Calculated properties

Task: estimate the PBEsol result for LaPd<sub>3</sub>B [Pm-3m] (in the unit cell of YbPd<sub>3</sub>B) (remark: doubtful).
Answer: average distance from each atom to its closest neighbor 2.276 angstrom and average La-site bond length (12 nearest neighbors) 2.972 angstrom

Q: What does r2SCAN give for V2Rh2In [I4/mmm] (on the lattice of Ta2Rh2In)?
A: The average distance from each atom to its closest neighbor is 2.695 angstrom and the average V-site bond length (14 nearest neighbors) is 2.878 angstrom.

Task: estimate the HSE06 result for Ba<sub>2</sub>PH [P4/nmm] (in the unit cell of Ba<sub>2</sub>AsH).
Answer: average distance from each atom to its closest neighbor 2.767 angstrom and average P-site bond length (14 nearest neighbors) 3.634 angstrom

Q: What does PBEsol give for HfV2C2 [P3m1] (on the lattice of HfTi2C2)?
A: The average distance from each atom to its closest neighbor is 2.113 angstrom and the first-shell ⟨d⟩ at the V site is 2.100 angstrom.

Task: estimate the PBEsol result for RbFeF<sub>6</sub> [R-3m] (up-up-down spin configuration).
Answer: average distance from each atom to its closest neighbor 1.911 angstrom

Task: estimate the r2SCAN result for Lu<sub>2</sub>AsSb [R-3m] (in the unit cell of Y<sub>2</sub>AsSb).
Answer: average distance from each atom to its closest neighbor 2.975 angstrom and average Lu-site bond length (6 nearest neighbors) 3.010 angstrom

Task: estimate the HSE06 result for polar orthorhombic ZrO<sub>2</sub> (+1.5% [010]/[100] shear strain).
Answer: average distance from each atom to its closest neighbor 2.065 angstrom, d<sub>min</sub>(Zr–first shell) 2.032 angstrom and longest Zr–neighbour distance in the first coordination sphere 2.277 angstrom

Q: What does PBEsol give for Cs<sub>2</sub>UO<sub>2</sub>I<sub>4</sub> [C2/m] (remark: doubtful)?
A: The average distance from each atom to its closest neighbor is 2.722 angstrom and the conventional unit-cell parameter β is 103.7 °.

Task: estimate the PBEsol result for FeHg<sub>2</sub>SeTe<sub>2</sub> [C2/m] (remark: doubtful: the cells may differ in a second way, such as a distortion that only some of them made, so their differences needn't come from the stated change).
Answer: average distance from each atom to its closest neighbor 2.593 angstrom, a-axis lattice constant 7.157 angstrom, b-axis lattice constant 12.52 angstrom, c lattice constant 7.073 angstrom, conventional unit-cell parameter β 113.8 ° and average Hg-site bond length (6 nearest neighbors) 3.016 angstrom

Q: What does r²SCAN+D3(BJ) give for TiOCl [Pmmn] (under uniaxial strain of -2.25% in the [010] direction, other dimensions fixed)?
A: The average distance from each atom to its closest neighbor is 2.102 angstrom, the d<sub>min</sub>(Ti–first shell) is 1.954 angstrom and the longest Ti–neighbour distance in the first coordination sphere is 2.093 angstrom.

Task: estimate the r2SCAN result for Au<sub>6</sub>InSn [Cmmm] (+1.5% [100]/[010] shear strain).
Answer: average distance from each atom to its closest neighbor 2.802 angstrom, d<sub>min</sub>(Sn–first shell) 2.837 angstrom and longest Sn–neighbour distance in the first coordination sphere 3.006 angstrom

Task: estimate the r²SCAN+D3(BJ) result for Pt<sub>3</sub>PdTe<sub>8</sub> [R-3m] (in the unit cell of Pt<sub>3</sub>PdSe<sub>8</sub>).
Answer: average distance from each atom to its closest neighbor 2.638 angstrom and average Te-site bond length (3 nearest neighbors) 2.640 angstrom